First-principles data

PBEsol, harmonic gives ordered Sr0.5Ca2.5P2 (space group P-3m1, no. 164) (element: Sr) a lowest optical phonon at Γ (negative if imaginary) by PBEsol of 74 cm⁻¹, a highest phonon at Γ without the LO shift by PBEsol of 275 cm⁻¹, a lowest phonon among the waves that double the cell (negative if imaginary) by PBEsol of 40 cm⁻¹, a most imaginary phonon (negative, or 0 if there is none) by PBEsol of 0 cm⁻¹, a top of the phonon spectrum by PBEsol of 336 cm⁻¹ and a mean phonon frequency by PBEsol of 179 cm⁻¹.
PBEsol, harmonic predicts that SrCaSi2N4 (space group I-4, no. 82) has a lowest optical phonon at Γ (negative if imaginary) by PBEsol of 152 cm⁻¹, a highest phonon at Γ without the LO shift by PBEsol of 902 cm⁻¹, a lowest phonon among the waves that double the cell (negative if imaginary) by PBEsol of -49 cm⁻¹, a most imaginary phonon (negative, or 0 if there is none) by PBEsol of -49 cm⁻¹ and a top of the phonon spectrum by PBEsol of 985 cm⁻¹.
PBEsol, harmonic gives elpasolite Cs2NaLaBr6 (space group Fm-3m, no. 225) a lowest optical phonon at Γ (negative if imaginary) by PBEsol of -27 cm⁻¹, a highest phonon at Γ without the LO shift by PBEsol of 181 cm⁻¹, a lowest phonon among the waves that double the cell (negative if imaginary) by PBEsol of -26 cm⁻¹, a most imaginary phonon (negative, or 0 if there is none) by PBEsol of -27 cm⁻¹ and a top of the phonon spectrum by PBEsol of 210 cm⁻¹.
PBEsol, harmonic gives NaBeAs (space group P6_3/mmc, no. 194) (element: Na) a lowest optical phonon at Γ (negative if imaginary) by PBEsol of 66 cm⁻¹, a highest phonon at Γ without the LO shift by PBEsol of 582 cm⁻¹, a lowest phonon among the waves that double the cell (negative if imaginary) by PBEsol of 43 cm⁻¹, a most imaginary phonon (negative, or 0 if there is none) by PBEsol of 0 cm⁻¹, a top of the phonon spectrum by PBEsol of 616 cm⁻¹ and a mean phonon frequency by PBEsol of 258 cm⁻¹.
PBEsol, harmonic predicts that LaNi2Al5 (space group Immm, no. 71) has a lowest optical phonon at Γ (negative if imaginary) by PBEsol of 97 cm⁻¹, a highest phonon at Γ without the LO shift by PBEsol of 444 cm⁻¹, a lowest phonon among the waves that double the cell (negative if imaginary) by PBEsol of 73 cm⁻¹, a most imaginary phonon (negative, or 0 if there is none) by PBEsol of 0 cm⁻¹, a top of the phonon spectrum by PBEsol of 449 cm⁻¹ and a mean phonon frequency by PBEsol of 226 cm⁻¹.
PBEsol, harmonic gives Cs2HgTiF6 (space group Fm-3m, no. 225) (element: Ti) a lowest optical phonon at Γ (negative if imaginary) by PBEsol of -74 cm⁻¹, a highest phonon at Γ without the LO shift by PBEsol of 588 cm⁻¹, a lowest phonon among the waves that double the cell (negative if imaginary) by PBEsol of -73 cm⁻¹, a most imaginary phonon (negative, or 0 if there is none) by PBEsol of -74 cm⁻¹ and a top of the phonon spectrum by PBEsol of 624 cm⁻¹.
PBEsol, harmonic gives Pd2HgIn (space group P4/mmm, no. 123) a lowest optical phonon at Γ (negative if imaginary) by PBEsol of 90 cm⁻¹, a highest phonon at Γ without the LO shift by PBEsol of 162 cm⁻¹, a lowest phonon among the waves that double the cell (negative if imaginary) by PBEsol of 33 cm⁻¹, a most imaginary phonon (negative, or 0 if there is none) by PBEsol of 0 cm⁻¹, a top of the phonon spectrum by PBEsol of 188 cm⁻¹ and a mean phonon frequency by PBEsol of 105 cm⁻¹.
PBEsol, harmonic gives Th2O2NH (space group P-4m2, no. 115) a lowest optical phonon at Γ (negative if imaginary) by PBEsol of 78 cm⁻¹, a highest phonon at Γ without the LO shift by PBEsol of 1074 cm⁻¹, a lowest phonon among the waves that double the cell (negative if imaginary) by PBEsol of 42 cm⁻¹, a most imaginary phonon (negative, or 0 if there is none) by PBEsol of 0 cm⁻¹, a top of the phonon spectrum by PBEsol of 1087 cm⁻¹ and a mean phonon frequency by PBEsol of 409 cm⁻¹.
PBEsol, harmonic predicts that KTaS3 (space group Cc, no. 9) (element: K) has a lowest optical phonon at Γ (negative if imaginary) by PBEsol of 32 cm⁻¹, a highest phonon at Γ without the LO shift by PBEsol of 454 cm⁻¹, a lowest phonon among the waves that double the cell (negative if imaginary) by PBEsol of 22 cm⁻¹, a most imaginary phonon (negative, or 0 if there is none) by PBEsol of 0 cm⁻¹, a top of the phonon spectrum by PBEsol of 467 cm⁻¹ and a mean phonon frequency by PBEsol of 181 cm⁻¹.
PBEsol, harmonic predicts that La2UO6 (space group P-3m1, no. 164) has a lowest optical phonon at Γ (negative if imaginary) by PBEsol of 88 cm⁻¹, a highest phonon at Γ without the LO shift by PBEsol of 681 cm⁻¹, a lowest phonon among the waves that double the cell (negative if imaginary) by PBEsol of 51 cm⁻¹, a most imaginary phonon (negative, or 0 if there is none) by PBEsol of 0 cm⁻¹, a top of the phonon spectrum by PBEsol of 748 cm⁻¹ and a mean phonon frequency by PBEsol of 305 cm⁻¹.
PBEsol, harmonic predicts that ordered Zr2.5Ti0.5O (space group P222_1, no. 17) has a lowest optical phonon at Γ (negative if imaginary) by PBEsol of 71 cm⁻¹, a highest phonon at Γ without the LO shift by PBEsol of 465 cm⁻¹, a lowest phonon among the waves that double the cell (negative if imaginary) by PBEsol of 36 cm⁻¹, a most imaginary phonon (negative, or 0 if there is none) by PBEsol of 0 cm⁻¹, a top of the phonon spectrum by PBEsol of 471 cm⁻¹ and a mean phonon frequency by PBEsol of 237 cm⁻¹.
PBEsol, harmonic gives Tl2ZnSnSe4 (space group I-42m) a lowest optical phonon at Γ (negative if imaginary) by PBEsol of 21 cm⁻¹, a highest phonon at Γ without the LO shift by PBEsol of 243 cm⁻¹, a lowest phonon among the waves that double the cell (negative if imaginary) by PBEsol of 14 cm⁻¹, a most imaginary phonon (negative, or 0 if there is none) by PBEsol of 0 cm⁻¹, a top of the phonon spectrum by PBEsol of 243 cm⁻¹ and a mean phonon frequency by PBEsol of 104 cm⁻¹.